Simulation summary

AlTiRu₂ (P4/mmm, no. 123) | PW91 (remark: doubtful: it includes the strain energy of another functional's geometry) | mixing energy relative to RuAl and RuTi in the Pm3̄m structure: -47.35 meV atom⁻¹